{"formula": "chalcopyrite ZnSiAs2", "sg": "I-42d", "xc": "AMSET without the carriers' screening of phonons (r2SCAN's bands fitted to HSE06's, with spin-orbit coupling)", "POP share of the total hole scattering rate at 600 K (pure crystal) [%]": 89, "p-type power factor anisotropy at 600 K (AMSET, best-axis peak over worst-axis value at the same doping)": 1.1, "AMSET best-axis power factor S²σ at optimal hole doping at 600 K [μW/(cm K²)]": 41.8, "AMSET electrical conductivity at 600 K for a hole concentration of 10¹⁹ cm⁻³ [S/cm]": 119, "μ_p from AMSET at 600 K and 10¹⁹ holes/cm³ [cm²/(V s)]": 74}
{"formula": "MgBe2Se3", "sg": "Cmc21", "case": "temperature: 300", "xc": "Boltzmann equation in r2SCAN+rVV10", "direction-averaged lattice thermal conductivity κ_L at room temperature from dispersion-corrected r2SCAN [W/m·K]": 19.57, "lowest principal lattice thermal conductivity at room temperature from the phonon Boltzmann equation with r2SCAN force constants [W/m·K]": 17.53, "max/min LTC anisotropy at room temperature (DFT-r2SCAN + BTE)": 1.18, "r2SCAN BTE mode-averaged phonon linewidth normalized by frequency at room temperature [%]": 0.50, "wave-like tunneling fraction of the lattice thermal conductivity at room temperature from the Boltzmann transport equation with r2SCAN [%]": 1.00}
{"formula": "Mn3Co4Si", "sg": "I4/mmm", "xc": "r2SCAN+DMFT at 600 K with a fixed double counting, paramagnetic, with an assumed rate for phonons", "DMFT-calculated specific electrical resistance at 600 K [μΩ-cm]": 172, "thermopower at 600 K from DMFT [μV K⁻¹]": 10.9}
{"formula": "scheelite hafnium germanate", "xc": "r2SCAN+rVV10", "E_form [eV/atom]": -2.9}